Crystal, Space group, Case, Method, Remark, Result
trigonal Pt3Cd2Cu, "P-3m1, #164", -, r²SCAN+SOC, -, N(E) within ~0.2 eV of EF 0.538 states/eV per atom
tetragonal K2GeCl6, "I4/m, #87", "+1.5% shear, axes [100] and [001]", GW (G₀W₀@PBEsol), -, calculated lowest direct bandgap 4.585 eV
tetragonal RuRh2Al3, "P4/mmm, #123", -, HSE06, -, N(E) within ~0.2 eV of EF 0.175 states/eV per atom; G_VRH 128.3 GPa; E_Hill 322.3 GPa; single-crystal elastic constant C11 401.1 GPa; single-crystal elastic constant C12 125.9 GPa; single-crystal elastic constant C13 128.2 GPa
monoclinic BaSrH3Cl, "C2/m, #12", -, PBEsol, -, "hole effective mass (harmonic mean over directions) 0.314 m_e; G_VRH 21.93 GPa; E_Hill 55.07 GPa; polycrystalline Poisson's ratio ν (Hill average) 0.256; speed of sound (longitudinal, polycrystalline) 4.049 km s⁻¹"
tetragonal PtNi4, "I4/m, #87", uniaxial strain ∥ [110]: -3%, r²SCAN, -, volume per atom 12 Å3/atom
Sc3C2, R-3c, -, PET-OMat-S (machine-learned potential), -, bulk modulus K 121 GPa
triclinic Mo3WO12, "P1, #1", (001)-plane biaxial strain: +3%, PBEsol, without LO-TO splitting, highest Γ-point phonon frequency 1029 cm⁻¹
tetragonal ZrAgGa2, "P4/mmm, #123", at a pressure of 4.5 GPa, r²SCAN, -, N(E) within ~0.2 eV of EF 0.322 states/eV per atom; mean Fermi velocity ⟨vF⟩ 6.891 10⁵ m/s